| crystal | space group | system | theory | conduction band minimum below the vacuum level [eV] | experimental value |
|---|---|---|---|---|---|
| cerussite (PbCO3) | Pnma | (010) surface, 10.5 Å film | PBE | 3.30 | - |
| NaSbSSe | R3m, rhombohedral | (11-20) surface, 4.1 Å thick film | PBE | 2.86 | - |
| CdHgZnTe3 | Imm2 | (100) surface, 6.7 Å film | PBEsol | 3.86 | - |
| MgZn<sub>2</sub>Te<sub>3</sub> | P3m1, trigonal | (11-20) surface, 6.5 Å thick film | HSE06@PBE | 3.31 | - |
| InVC<sub>2</sub> | R3m, rhombohedral | (11-20) surface, 6.8 Å thick film | PBEsol | 3.90 | - |
| Zn<sub>5</sub>SeTe<sub>4</sub> | R3m, rhombohedral | (11-20) surface, 8.5 Å thick film | r2SCAN | 3.32 | - |
| RbZnBr<sub>3</sub> | P6<sub>3</sub>/mmc, hexagonal | (10-10) surface, 6.4 Å thick film | PBEsol | 2.24 | - |
| rutile SnO<sub>2</sub> | P4<sub>2</sub>/mnm, tetragonal | (1 0 0) surface, 4.8 Å thick film | PBEsol | 6.25 | SnO2 (P42/mnm): electron affinity 4.8 eV |